DFT results

Calculations on the (001) surface of B-containing Si at +1% strain and a relative As chemical potential of −0.08 eV with LDA yield a surface energy per unit area of 0.519 J/m², a potential at the clearing threshold of -0.913 eV, an avg. surface stress of 1.95 N/m, a distance to the nearest boundary in the phase diagram of 0.83 eV and a segregation energy E_seg of 0.543 eV.